| Compound | Case | Functional | Remark | E_seg vs. substitutional solute in bulk Cu (E_seg < 0: segregation favored) [eV] |
|---|---|---|---|---|
| Au segregated at the Σ5 (310)[001] symmetric tilt grain boundary in fcc Cu | one solute per 0.81 nm² of GB, occupying the most loosely packed Cu site | DFT-r2SCAN | this method missed its lab check | -0.68 |